Simulation summary

[SG4] Ru2PtNi [Pmmm]: density of states within about 0.2 eV of the Fermi level = 1.428 states/eV per atom, mean Fermi velocity = 3.002 10⁵ m/s, shear modulus (Hill average) = 146.9 GPa, Young's modulus (Hill average) = 379.2 GPa, Poisson's ratio (Hill average) = 0.291, longitudinal speed of sound in a polycrystal = 5.869 km/s
[DFT (LDA)] Cu2Te2S [C2/m], on the lattice of Ag2Te2S (remark: doubtful: a control may not isolate what it is meant to, or may not be quite as described): density of states within about 0.2 eV of the Fermi level = 0.506 states/eV per atom
[MVS] Sc3Sn [P63/mmc]: density of states within about 0.2 eV of the Fermi level = 1.418 states/eV per atom
[WC] TiIrCoAl [F-43m], at 12 GPa (remark: doubtful: the average over energy may be far from the value at the Fermi level itself, and can even change the other way): density of states within about 0.2 eV of the Fermi level = 0.403 states/eV per atom, spin polarisation near the Fermi level = 61.87 %
[DFT-r2SCAN] HfNi2Si2 [I4/mmm]: density of states within about 0.2 eV of the Fermi level = 0.494 states/eV per atom, Drude plasma energy (mean over directions) = 5.502 eV, Drude plasma energy (in the basal plane) = 4.776 eV, Drude plasma energy (along c) = 6.722 eV, resistivity times mean free path, ρλ (mean over directions) = 9.723 10⁻¹⁶ Ω m², resistivity times mean free path, ρλ (in the basal plane) = 11.91 10⁻¹⁶ Ω m²
[OFR2] Hf4Pd [I4/mmm], on the lattice of Ti4Pd: density of states within about 0.2 eV of the Fermi level = 0.756 states/eV per atom
[DFT-r2SCAN] Zr4Si2CN [P-3m1]: density of states within about 0.2 eV of the Fermi level = 0.363 states/eV per atom, shear modulus (Hill average) = 97.66 GPa, Young's modulus (Hill average) = 244.8 GPa, elastic constant C11 = 263.4 GPa, elastic constant C12 = 94.99 GPa, elastic constant C13 = 121.0 GPa
[DFT-r2SCAN] NbWAlCu [Pmm2], on the lattice of NbWIrCu: density of states within about 0.2 eV of the Fermi level = 0.609 states/eV per atom, mean Fermi velocity = 3.338 10⁵ m/s, Drude plasma energy (mean over directions) = 4.167 eV, resistivity times mean free path, ρλ (mean over directions) = 12.54 10⁻¹⁶ Ω m²